First-principles data

[r2SCAN+rVV10 and r2SCAN] MgHgTe2 in I-42d: wavenumber ν̃ of the most intense IR line = 249 cm^-1, intensity of the strongest IR band = 408 km/mol, sum of infrared (IR) band intensities = 805 km/mol, highest LO frequency of the IR-active modes = 269 cm^-1
[r2SCAN meta-GGA] wurtz-stannite AgCd2GaS4, 300 K: Λ_median of heat-carrying phonons = 65 nm, median heat-carrier speed = 1.8 km s⁻¹, median relaxation time τ of the heat carriers = 29 ps